First-principles data

Compound; Case; Theory; Remark; E_seg relative to a substitutional site in bulk CoSi2 (negative if bound) [eV]
C on an interfacial Si site (coincidence interface, Si-terminated CoSi2(111) / β-Si3N4(0001)); substituting for Si 2.3 Å from the interface plane, one solute atom per 0.49 nm², matched at 4:1 surface cells, rotated by 0°, Si3N4 strained by -1.2% and -1.2%; r²SCAN; "not checked against measurements; an idealized interface, with no sites tried inside the Si3N4"; -0.88